Calculated properties

formula & space group & case & method & remark & result & lab value \\
\hline
Ni & Fm-3m & - & GGA-PBEsol & - & magnetic moment 0.6 Bohr magnetons per atom & saturation moment per atom 0.6 μB (bulk value) \\
indium aluminum oxide InAlO3 & P63/mmc & - & r²SCAN & - & CBM effective mass 0.29 m_e & - \\
t-zirconium oxide & - & +2% uniaxial strain along [110], other dimensions held & rigid-ion Morse (force field) & doubtful & total energy per atom referenced to zero strain 8.922 meV/atom; σ_uniaxial (tensile > 0) 12.78 GPa & - \\
Ga4N3P & Imm2 & - & LDA & - & cell volume per atom 13 Å³/atom & - \\